First-principles data

At the DFT-r2SCAN level, Pt₂Co₅Al₇ (space group P2/m, #10) shows a crystallographic density Dx of 8.448 g cm⁻³, a nearest-neighbor distance averaged over all atoms of 2.474 Å, an a of 6.491 Å, a b-axis length of 2.925 Å, a c of 9.131 Å and a β (conventional cell) of 97.85 degrees.

According to DFT-r2SCAN, ordered Ca₂Cu₃Al₀.₅In₀.₅Sn₄ (space group I4̄2m, #121) has a crystallographic density Dx of 6.149 g cm⁻³, a nearest-neighbor distance averaged over all atoms of 2.762 Å, an a of 6.162 Å, a c of 23.23 Å, an average bond length from Al to its 8 closest atoms of 2.889 Å and an average bond length from In to its 8 closest atoms of 2.956 Å.

According to DFT-r2SCAN, Zr₆IrTeSe (space group P6̄2c, #190) has a crystallographic density Dx of 8.327 g cm⁻³, a nearest-neighbor distance averaged over all atoms of 2.826 Å, an a of 7.696 Å, a c of 7.357 Å, an average bond length from Te to its 9 closest atoms of 2.963 Å and an average bond length from Se to its 9 closest atoms of 2.943 Å.

According to DFT-PBEsol, Ta8NbV5 (space group Pm) has a crystallographic density Dx of 13.31 g cm⁻³, a nearest-neighbor distance averaged over all atoms of 2.679 Å, an a of 6.905 Å, a b-axis length of 4.494 Å, a c of 7.786 Å and a β (conventional cell) of 112.1 degrees.

At the DFT-r2SCAN level, RhPd3Au5 (space group Imm2) shows a crystallographic density Dx of 15.99 g cm⁻³, a nearest-neighbor distance averaged over all atoms of 2.804 Å, an a of 3.947 Å, a b-axis length of 8.633 Å, a c of 8.577 Å and an average bond length from Pd to its 12 closest atoms of 2.841 Å.

At the DFT-PBEsol level, MnFeIr₄Ga₈ (space group C2/m, #12) shows a crystallographic density Dx of 11.57 g cm⁻³, a nearest-neighbor distance averaged over all atoms of 2.512 Å, an a of 13.64 Å, a b-axis length of 4.214 Å, a c of 7.300 Å and a β (conventional cell) of 100.5 degrees.

At the DFT-r2SCAN level, Mg₂NbN₃ (space group C2/c, #15) shows a crystallographic density Dx of 4.158 g cm⁻³, a nearest-neighbor distance averaged over all atoms of 2.006 Å, an a of 9.471 Å, a b-axis length of 6.145 Å, a c of 5.696 Å and a β (conventional cell) of 117.8 degrees.

According to DFT-r2SCAN, La₂ZnAg₇ (space group Amm2, #38) has a crystallographic density Dx of 8.162 g cm⁻³, a nearest-neighbor distance averaged over all atoms of 2.732 Å, an a of 6.101 Å, a b-axis length of 6.891 Å, a c of 10.63 Å and an average bond length from Zn to its 5 closest atoms of 2.598 Å.

According to DFT-r2SCAN, ordered Ga₂Si₀.₅Ge₀.₅O (space group C2, #5) has a crystallographic density Dx of 5.085 g cm⁻³, a nearest-neighbor distance averaged over all atoms of 2.152 Å, an average bond length from Si to its 4 closest atoms of 2.370 Å and an average bond length from Ge to its 4 closest atoms of 2.398 Å.

According to DFT-PBEsol, ordered RhCoHgAl₀.₇₅Ga₀.₂₅ (space group P4̄3m, #215) has a crystallographic density Dx of 11.63 g cm⁻³, a nearest-neighbor distance averaged over all atoms of 2.645 Å, an a of 6.114 Å, an average bond length from Al to its 8 closest atoms of 2.648 Å and an average bond length from Ga to its 8 closest atoms of 2.645 Å.

At the DFT-HSE06 level, ordered AlGaSe₂Te₀.₅S₀.₅ (space group P1, #1) shows a crystallographic density Dx of 3.919 g cm⁻³, a nearest-neighbor distance averaged over all atoms of 2.374 Å, an a of 7.144 Å, a b-axis length of 7.150 Å, a c of 11.10 Å and an average bond length from Ga to its 4 closest atoms of 2.445 Å.

According to DFT-r2SCAN, Ba₃Fe₂ZnO₉ (space group P3̄m1, #164) has a crystallographic density Dx of 6.562 g cm⁻³, a nearest-neighbor distance averaged over all atoms of 2.072 Å, an a of 5.585 Å, a c of 6.866 Å and an average bond length from Fe to its 6 closest atoms of 1.915 Å.

At the DFT-HSE06 level, ordered Hf₀.₂₅Zr₀.₅Ti₀.₂₅S₂ (space group C222, #21) shows a crystallographic density Dx of 3.997 g cm⁻³, a nearest-neighbor distance averaged over all atoms of 2.456 Å, an a of 7.040 Å, a b-axis length of 11.14 Å, a c of 7.045 Å and an average bond length from S to its 3 closest atoms of 2.501 Å.

According to DFT-PBEsol, Mg2ZnHgTe4 (space group Pm) has a crystallographic density Dx of 5.310 g cm⁻³, a nearest-neighbor distance averaged over all atoms of 2.711 Å, an a of 6.365 Å, a b-axis length of 4.500 Å, a c of 9.006 Å and a β (conventional cell) of 90.05 degrees.

According to DFT-PBEsol, In₄FeRu₃Ga₄ (space group Imm2, #44) has a crystallographic density Dx of 9.342 g cm⁻³, a nearest-neighbor distance averaged over all atoms of 2.574 Å, an a of 4.441 Å, a b-axis length of 9.381 Å, a c of 9.363 Å and an average bond length from Ru to its 14 closest atoms of 2.930 Å.

According to DFT-r2SCAN, Mn₃Fe₃Co₅Si₅ (space group R3m, #160) has a crystallographic density Dx of 7.456 g cm⁻³, a nearest-neighbor distance averaged over all atoms of 2.381 Å, an a of 7.842 Å, a c of 9.629 Å and an average bond length from Co to its 14 closest atoms of 2.563 Å.

At the DFT-PBEsol level, K₃Na₃AsP₂H₃ (space group R3, #146) shows a crystallographic density Dx of 1.973 g cm⁻³, a nearest-neighbor distance averaged over all atoms of 2.198 Å, an a of 8.651 Å, a c of 12.71 Å, a mean nearest-neighbour (NN) separation for phosphorus of 1.460 Å and a mean nearest-neighbour (NN) separation for arsenic of 1.567 Å.

According to DFT-r2SCAN, ordered CaY₂Hf₀.₅Ti₀.₅P₄ (space group C2/m, #12) has a crystallographic density Dx of 4.411 g cm⁻³, a nearest-neighbor distance averaged over all atoms of 2.710 Å, an a of 13.49 Å, a b-axis length of 7.839 Å, a c of 7.895 Å and a β (conventional cell) of 124.9 degrees.

According to r²SCAN+D3(BJ), Hf3ZrTi2S4Se8 (space group P1) has a crystallographic density Dx of 5.870 g cm⁻³, an a of 7.063 Å, a b-axis length of 7.065 Å, a c of 9.669 Å, an average bond length from Hf to its 6 closest atoms of 2.595 Å and an average bond length from Zr to its 6 closest atoms of 2.615 Å.

At the DFT-PBEsol level, MnFe3PdNi5 (space group Pmm2) shows a crystallographic density Dx of 9.181 g cm⁻³, a nearest-neighbor distance averaged over all atoms of 2.467 Å, an a of 2.529 Å, a b-axis length of 3.493 Å, a c of 12.74 Å and an average bond length from Fe to its 12 closest atoms of 2.498 Å.

At the DFT-r2SCAN level, IrPdNi₄Ge₄Si₂ (space group I4mm, #107) shows a crystallographic density Dx of 8.835 g cm⁻³, a nearest-neighbor distance averaged over all atoms of 2.367 Å, an a of 5.374 Å, a c of 11.46 Å, an average bond length from Pd to its 9 closest atoms of 2.638 Å and an average bond length from Ir to its 9 closest atoms of 2.626 Å.

At the DFT-r2SCAN level, CsTlTcFCl₅ (space group Imm2, #44) shows a crystallographic density Dx of 4.264 g cm⁻³, a nearest-neighbor distance averaged over all atoms of 2.504 Å, an a of 7.009 Å, a b-axis length of 7.259 Å, a c of 9.665 Å and an average bond length from Cs to its 12 closest atoms of 3.528 Å.

According to DFT-HSE06, ordered SrIn₀.₅Ga₁.₅S₄ (space group P222, #16) has a crystallographic density Dx of 3.673 g cm⁻³, a nearest-neighbor distance averaged over all atoms of 2.426 Å, an a of 6.107 Å, a b-axis length of 7.457 Å, a c of 7.503 Å and an average bond length from In to its 4 closest atoms of 2.448 Å.

According to DFT-r2SCAN, Ta₆V₂Pd (space group Immm, #71) has a crystallographic density Dx of 14.34 g cm⁻³, a nearest-neighbor distance averaged over all atoms of 2.749 Å, an a of 3.294 Å, a b-axis length of 9.471 Å, a c of 9.603 Å and an average bond length from Ta to its 8 closest atoms of 2.800 Å.

At the DFT-PBEsol level, Sr₂NiMoO₆ (space group Fm3̄m, #225) shows a crystallographic density Dx of 5.930 g cm⁻³, a nearest-neighbor distance averaged over all atoms of 2.089 Å, an a of 7.814 Å and an average bond length from Sr to its 12 closest atoms of 2.763 Å.

At the DFT-r2SCAN level, MgIn4GaO8 (space group R3m) shows a crystallographic density Dx of 6.238 g cm⁻³, a nearest-neighbor distance averaged over all atoms of 2.081 Å, an a of 6.409 Å, a c of 15.30 Å, an average bond length from Ga to its 4 closest atoms of 2.048 Å and an average bond length from In to its 4 closest atoms of 2.179 Å.

At the DFT-r2SCAN level, La₄Ag₃AuSi₄ (space group Imm2, #44) shows a crystallographic density Dx of 6.973 g cm⁻³, a nearest-neighbor distance averaged over all atoms of 2.800 Å, an a of 4.449 Å, a b-axis length of 16.52 Å, a c of 7.704 Å and an average bond length from Au to its 3 closest atoms of 2.556 Å.

According to DFT-r2SCAN, Ir2CoNiRh2Al8 (space group Imm2) has a crystallographic density Dx of 7.728 g cm⁻³, a nearest-neighbor distance averaged over all atoms of 2.509 Å, an a of 5.692 Å, a b-axis length of 8.319 Å, a c of 8.383 Å and an average bond length from Co to its 12 closest atoms of 2.624 Å.

According to DFT-r2SCAN, Sc₈P₂As₂Bi₃Sb (space group C2/m, #12) has a crystallographic density Dx of 5.932 g cm⁻³, a nearest-neighbor distance averaged over all atoms of 2.779 Å, an a of 13.96 Å, a b-axis length of 7.993 Å, a c of 8.119 Å and a β (conventional cell) of 125.3 degrees.

According to DFT-r2SCAN, SrAs₂SeS₃ (space group P1, #1) has a crystallographic density Dx of 3.522 g cm⁻³, a nearest-neighbor distance averaged over all atoms of 2.349 Å, an a of 5.729 Å, a b-axis length of 5.960 Å, a c of 6.223 Å and a mean nearest-neighbour (NN) separation for sulfur of 2.213 Å.

At the DFT-HSE06 level, CsTl2NbSe4 (space group I-42m) shows a crystallographic density Dx of 5.579 g cm⁻³, a nearest-neighbor distance averaged over all atoms of 2.766 Å, an a of 8.003 Å, a c of 8.834 Å and a mean nearest-neighbour (NN) separation for selenium of 2.396 Å.

According to DFT-r2SCAN, Zr₃ON (space group R3c, #161) has a crystallographic density Dx of 6.990 g cm⁻³, a nearest-neighbor distance averaged over all atoms of 2.259 Å, an a of 5.644 Å, a c of 15.69 Å, an average bond length from O to its 6 closest atoms of 2.294 Å and an average bond length from N to its 6 closest atoms of 2.279 Å.